Computed values

Calculations on Ba2In3Al5 in P-4m2 with r²SCAN yield an absorptive part ε2 of the interband dielectric function averaged from 800 to 2500 nm of 25.
Calculations on Ni8Pt in I4/mmm with r²SCAN yield an absorptive part ε2 of the interband dielectric function averaged from 800 to 2500 nm of 34.
With r²SCAN, we obtain for TiV5Mn4 in P4/mmm an absorptive part ε2 of the interband dielectric function averaged from 800 to 2500 nm of 33.
Calculations on Ti10Ga3As3 in P-62m with r²SCAN yield an absorptive part ε2 of the interband dielectric function averaged from 800 to 2500 nm of 34.
Calculations on SrPd6Si6 in Ibam with r²SCAN yield an absorptive part ε2 of the interband dielectric function averaged from 800 to 2500 nm of 33.
Calculations on TbRuAsO in P4/nmm with r²SCAN yield an absorptive part ε2 of the interband dielectric function averaged from 800 to 2500 nm of 4.6.
With r²SCAN, we obtain for Er3Cu4Sn4 in C2/m an absorptive part ε2 of the interband dielectric function averaged from 800 to 2500 nm of 21.
Calculations on Pd5AgSi in P4/mmm with r²SCAN yield an absorptive part ε2 of the interband dielectric function averaged from 800 to 2500 nm of 33.
Calculations on Mn3Rh in I4/mmm with r²SCAN yield an absorptive part ε2 of the interband dielectric function averaged from 800 to 2500 nm of 35.
With r²SCAN, we obtain for Sc3Ir2Ga4 in C2/m an absorptive part ε2 of the interband dielectric function averaged from 800 to 2500 nm of 24.
With r²SCAN, we obtain for Nb2AuGa3 in P63/mmc an absorptive part ε2 of the interband dielectric function averaged from 800 to 2500 nm of 37.
With r²SCAN, we obtain for Ir2ZnIn in P4/mmm an absorptive part ε2 of the interband dielectric function averaged from 800 to 2500 nm of 16.
With r²SCAN, we obtain for Hf3Zr2Ge3 in P63/mcm an absorptive part ε2 of the interband dielectric function averaged from 800 to 2500 nm of 27.
With r²SCAN, we obtain for Ti5Ru6Sb in Immm an absorptive part ε2 of the interband dielectric function averaged from 800 to 2500 nm of 20.
Calculations on MnRh3Al2 in P-3m1 with r²SCAN yield an absorptive part ε2 of the interband dielectric function averaged from 800 to 2500 nm of 22.
With r²SCAN, we obtain for TaMo5 in P4/mmm an absorptive part ε2 of the interband dielectric function averaged from 800 to 2500 nm of 30.
Calculations on Ca2YGa6 in P6/mmm with r²SCAN yield an absorptive part ε2 of the interband dielectric function averaged from 800 to 2500 nm of 19.
Calculations on SrAu10Ga2 in Fmmm with r²SCAN yield an absorptive part ε2 of the interband dielectric function averaged from 800 to 2500 nm of 58.
With r²SCAN, we obtain for Th2B2C3 in Pnnm an absorptive part ε2 of the interband dielectric function averaged from 800 to 2500 nm of 17.
With r²SCAN, we obtain for Y6Ni2Bi in Immm an absorptive part ε2 of the interband dielectric function averaged from 800 to 2500 nm of 35.
With r²SCAN, we obtain for La2Pd6Cu in C2/m an absorptive part ε2 of the interband dielectric function averaged from 800 to 2500 nm of 29.
Calculations on Sr2Ga3Al4Sn in P-4m2 with r²SCAN yield an absorptive part ε2 of the interband dielectric function averaged from 800 to 2500 nm of 21.
With r²SCAN, we obtain for Ca2MgPd3Sb4 in P-4m2 an absorptive part ε2 of the interband dielectric function averaged from 800 to 2500 nm of 23.
With r²SCAN, we obtain for Pd12AlSn3 in P4/mmm an absorptive part ε2 of the interband dielectric function averaged from 800 to 2500 nm of 40.
With r²SCAN, we obtain for CaMnCoSi2 in I-4m2 an absorptive part ε2 of the interband dielectric function averaged from 800 to 2500 nm of 21.
Calculations on YTaB4 in P6/mmm with r²SCAN yield an absorptive part ε2 of the interband dielectric function averaged from 800 to 2500 nm of 27.
With r²SCAN, we obtain for PdSnP in P21/c an absorptive part ε2 of the interband dielectric function averaged from 800 to 2500 nm of 28.
Calculations on BaPt2Sb2 in C2/m with r2SCAN+rVV10 yield an absorptive part ε2 of the interband dielectric function averaged from 800 to 2500 nm of 22.
Calculations on Ta4BAs in P4/mcc with r²SCAN yield an absorptive part ε2 of the interband dielectric function averaged from 800 to 2500 nm of 44.
Calculations on SrPd2As2 in P4/mmm with r²SCAN yield an absorptive part ε2 of the interband dielectric function averaged from 800 to 2500 nm of 24.
Calculations on Y8NTe3S3 in R-3m with r2SCAN+rVV10 yield an absorptive part ε2 of the interband dielectric function averaged from 800 to 2500 nm of 26.
With r²SCAN, we obtain for Sc3CuAl3Ge2 in P-62m an absorptive part ε2 of the interband dielectric function averaged from 800 to 2500 nm of 25.